{"formula": "HfTi₅C₃N₃", "sg": "P4mm", "case": "neutral missing Hf atom (v_Hf), 48-atom host supercell, chemical potentials taken from the elemental phases", "xc": "MACE-MPA-0 (machine-learned potential)", "formation energy [eV]": 6.14}
{"formula": "Sc3HfPt12", "sg": "P4/mmm", "case": "neutral Sc vacancy (site 1 of 2), 32-atom cell, from the pure elements", "xc": "rMS-RPBEl", "remark": "doubtful: it includes the strain energy of another functional's geometry", "formation energy [eV]": 5.78}
{"formula": "ZrTaC", "case": "(110) film, about 9 Å thick (on the ordered crystal's own axes)", "xc": "N12", "density of states within about 0.2 eV of the Fermi level [states/eV per atom]": 0.741}
{"formula": "Mn₃Rh₂Pt", "sg": "P3̄m1", "case": "(101̄0) facet, 7.4 Å slab", "xc": "DFT-r2SCAN", "density of states within about 0.2 eV of the Fermi level [states/eV per atom]": 0.563, "spin polarisation near the Fermi level [%]": 42.98, "largest spin moment on one atom [μB]": 4.335}
{"formula": "Pt₄NiCu₄", "sg": "I4/mmm", "case": "(001) facet, 5.5 Å slab", "xc": "DFT-r2SCAN", "remark": "doubtful", "surface energy [J/m²]": 1.97}
{"formula": "ZrSeTe", "sg": "P21/m", "xc": "rVV10", "volume [Å³ per atom]": 29.2}
{"formula": "BaCuZn2", "sg": "R3m", "xc": "HLE17", "density of states within about 0.2 eV of the Fermi level [states/eV per atom]": 0.648, "mean Fermi velocity [10⁵ m/s]": 5.016}
{"formula": "YWO₄", "sg": "C2/c", "case": "neutral interstitial H atom (Hᵢ), 24-atom host supercell, chemical potentials taken from the elemental phases", "xc": "BLYP", "remark": "doubtful: it includes the strain energy of another functional's geometry", "formation energy [eV]": 0.73}
{"formula": "SnSi₂Ge₃", "sg": "P4̄m2", "case": "Sb substitutional on Ge (Sb_Ge) (site 2 of 4), 1 out of 12", "xc": "r²SCAN+SOC", "substitution energy [eV]": 0.98}
{"formula": "Ir₂CoNi", "case": "(100) film, ~7 Å thick, outermost Co replaced by Fe", "xc": "DFT-r2SCAN", "largest spin moment on one atom [μB]": 3.351}
{"formula": "Pb₃Se₂Br₂", "sg": "P1̄", "xc": "DFT-PBEsol", "volume [Å³ per atom]": 33.5}
{"formula": "TaWMo₂", "sg": "Immm", "case": "(100) facet, 11.1 Å slab", "xc": "HSE12s", "computed band gap [eV]": 0.00}
{"formula": "beta-UCdO₄", "case": "neutral antisite U on the Cd sublattice (U_Cd), cell size N_atoms = 24", "xc": "DFT-PBEsol", "remark": "doubtful", "largest spin moment on one atom [μB]": 0.868}
{"formula": "FeRhS₄", "sg": "P2₁/c", "case": "neutral antisite S on the Rh sublattice (S_Rh), cell size N_atoms = 24", "xc": "MS-PBEl", "density of states within about 0.4 eV of the Fermi level [states/eV per atom]": 0.597}
{"formula": "Ta₂AgAl₃", "sg": "P6₃/mmc", "case": "neutral antisite Ag on the Ta sublattice (Ag_Ta), cell size N_atoms = 36", "xc": "DFT-PBEsol", "density of states within about 0.4 eV of the Fermi level [states/eV per atom]": 0.345}
{"formula": "MgY₂Se₃", "sg": "I4/mmm", "case": "(001) facet, 8.6 Å slab", "xc": "HSE12s", "work function [eV]": 2.12}